C14H9N2Cl in P21 by r²SCAN+D4 => modulus of rigidity 5 GPa, elastic modulus 14 GPa